Simulation summary

According to r2SCAN+rVV10, Ba3 Bi4 Sn4 in Immm, orthorhombic has an absorption of a small sphere in water (400 to 700 nm) of 14 μm²/μm³ and an absorption of a small sphere in water (700 to 1350 nm) of 5.1 μm²/μm³.
According to r²SCAN, BaSr5Ag6 in Cmmm has an absorption of a small sphere in water (400 to 700 nm) of 27 μm²/μm³ and an absorption of a small sphere in water (700 to 1350 nm) of 17 μm²/μm³.
At the r²SCAN level, C3 Nb5 Sc1 in C2/m, monoclinic shows an absorption of a small sphere in water (400 to 700 nm) of 14 μm²/μm³ and an absorption of a small sphere in water (700 to 1350 nm) of 5.6 μm²/μm³.
At the r²SCAN level, Au1 La2 Pd3 Si4 in P-4m2, tetragonal shows an absorption of a small sphere in water (400 to 700 nm) of 21 μm²/μm³ and an absorption of a small sphere in water (700 to 1350 nm) of 7.4 μm²/μm³.
According to r²SCAN, Bi1 N2 S1 Ti4 in P-6m2, hexagonal has an absorption of a small sphere in water (400 to 700 nm) of 19 μm²/μm³ and an absorption of a small sphere in water (700 to 1350 nm) of 4.6 μm²/μm³.
According to r²SCAN, Al1 Au1 N2 Zr4 in P-6m2, hexagonal has an absorption of a small sphere in water (400 to 700 nm) of 16 μm²/μm³ and an absorption of a small sphere in water (700 to 1350 nm) of 4.6 μm²/μm³.
At the r²SCAN level, Hf3 Ir2 Rh1 in P4/mmm, tetragonal shows an absorption of a small sphere in water (400 to 700 nm) of 19 μm²/μm³ and an absorption of a small sphere in water (700 to 1350 nm) of 5.1 μm²/μm³.
According to r²SCAN, Ga1 Sm1 in Cmcm, orthorhombic has an absorption of a small sphere in water (400 to 700 nm) of 17 μm²/μm³ and an absorption of a small sphere in water (700 to 1350 nm) of 7.3 μm²/μm³.
According to r²SCAN, Ag1 Pd2 Sr5 in I4/mcm, tetragonal has an absorption of a small sphere in water (400 to 700 nm) of 38 μm²/μm³ and an absorption of a small sphere in water (700 to 1350 nm) of 7.7 μm²/μm³.
According to r²SCAN, Pd1 Zn2 in Cmcm, orthorhombic has an absorption of a small sphere in water (400 to 700 nm) of 26 μm²/μm³ and an absorption of a small sphere in water (700 to 1350 nm) of 3.1 μm²/μm³.
At the r²SCAN level, Cu3 Zn4 in P63/m, hexagonal shows an absorption of a small sphere in water (400 to 700 nm) of 21 μm²/μm³ and an absorption of a small sphere in water (700 to 1350 nm) of 1.1 μm²/μm³.
According to r²SCAN, Fe3 Si1 Zr2 in P63/mmc, hexagonal has an absorption of a small sphere in water (400 to 700 nm) of 13 μm²/μm³ and an absorption of a small sphere in water (700 to 1350 nm) of 3.5 μm²/μm³.
At the r²SCAN level, Al2 Ni9 Pd1 in P4/mmm, tetragonal shows an absorption of a small sphere in water (400 to 700 nm) of 17 μm²/μm³ and an absorption of a small sphere in water (700 to 1350 nm) of 3.7 μm²/μm³.
At the r²SCAN level, Rh5 Ru4 in I4/mmm, tetragonal shows an absorption of a small sphere in water (400 to 700 nm) of 5.7 μm²/μm³ and an absorption of a small sphere in water (700 to 1350 nm) of 1.4 μm²/μm³.
At the r²SCAN level, Au13 Mg3 in P4mm, tetragonal shows an absorption of a small sphere in water (400 to 700 nm) of 27 μm²/μm³ and an absorption of a small sphere in water (700 to 1350 nm) of 1.5 μm²/μm³.
According to r2SCAN+rVV10, Ag1 Al1 Ba2 in R3m, rhombohedral has an absorption of a small sphere in water (400 to 700 nm) of 50 μm²/μm³ and an absorption of a small sphere in water (700 to 1350 nm) of 6.7 μm²/μm³.
At the r²SCAN level, Co8 Mn1 in I4/mmm, tetragonal shows an absorption of a small sphere in water (400 to 700 nm) of 14 μm²/μm³ and an absorption of a small sphere in water (700 to 1350 nm) of 4.4 μm²/μm³.
According to r²SCAN, Ca3PtZn8 in R-3m has an absorption of a small sphere in water (400 to 700 nm) of 22 μm²/μm³ and an absorption of a small sphere in water (700 to 1350 nm) of 4.4 μm²/μm³.
At the r²SCAN level, La12Ni6Bi in Im-3 shows an absorption of a small sphere in water (400 to 700 nm) of 18 μm²/μm³ and an absorption of a small sphere in water (700 to 1350 nm) of 5.3 μm²/μm³.
At the r2SCAN+rVV10 level, ScNbS4 in C2/m shows an absorption of a small sphere in water (400 to 700 nm) of 16 μm²/μm³ and an absorption of a small sphere in water (700 to 1350 nm) of 2.8 μm²/μm³.
At the r2SCAN+rVV10 level, SrScBi2 in R-3m shows an absorption of a small sphere in water (400 to 700 nm) of 18 μm²/μm³ and an absorption of a small sphere in water (700 to 1350 nm) of 9.6 μm²/μm³.
At the r2SCAN+rVV10 level, As3 Bi4 Se1 in Pm, monoclinic shows an absorption of a small sphere in water (400 to 700 nm) of 6.4 μm²/μm³ and an absorption of a small sphere in water (700 to 1350 nm) of 2.2 μm²/μm³.
At the r²SCAN level, Mg3Ag2Au in P-3m1 shows an absorption of a small sphere in water (400 to 700 nm) of 10 μm²/μm³ and an absorption of a small sphere in water (700 to 1350 nm) of 2.8 μm²/μm³.
According to r²SCAN, Co2 Ir1 V1 in P4/mmm, tetragonal has an absorption of a small sphere in water (400 to 700 nm) of 7.1 μm²/μm³ and an absorption of a small sphere in water (700 to 1350 nm) of 2.5 μm²/μm³.
According to r²SCAN, Os3 Re1 in P63/mmc, hexagonal has an absorption of a small sphere in water (400 to 700 nm) of 5.4 μm²/μm³ and an absorption of a small sphere in water (700 to 1350 nm) of 5.9 μm²/μm³.
At the r²SCAN level, Al1 Cu1 Yb1 in P-62m, hexagonal shows an absorption of a small sphere in water (400 to 700 nm) of 21 μm²/μm³ and an absorption of a small sphere in water (700 to 1350 nm) of 5.3 μm²/μm³.
At the r²SCAN level, Bi1 La3 Rh8 in R3m, rhombohedral shows an absorption of a small sphere in water (400 to 700 nm) of 13 μm²/μm³ and an absorption of a small sphere in water (700 to 1350 nm) of 3.3 μm²/μm³.
At the r²SCAN level, Rh1 V8 in I4/mmm, tetragonal shows an absorption of a small sphere in water (400 to 700 nm) of 10 μm²/μm³ and an absorption of a small sphere in water (700 to 1350 nm) of 3.8 μm²/μm³.
At the r²SCAN level, Mg8 Ni2 Rh1 in C2/m, monoclinic shows an absorption of a small sphere in water (400 to 700 nm) of 14 μm²/μm³ and an absorption of a small sphere in water (700 to 1350 nm) of 5.8 μm²/μm³.
At the r2SCAN+rVV10 level, Ca1 I1 Sb1 Yb1 in R3m, rhombohedral shows an absorption of a small sphere in water (400 to 700 nm) of 7.5 μm²/μm³ and an absorption of a small sphere in water (700 to 1350 nm) of 2.7 μm²/μm³.
According to r²SCAN, CaPtGa2Al in Imm2 has an absorption of a small sphere in water (400 to 700 nm) of 20 μm²/μm³ and an absorption of a small sphere in water (700 to 1350 nm) of 4.8 μm²/μm³.
According to r²SCAN, Al2 Ca1 La1 in Amm2, orthorhombic has an absorption of a small sphere in water (400 to 700 nm) of 24 μm²/μm³ and an absorption of a small sphere in water (700 to 1350 nm) of 6.0 μm²/μm³.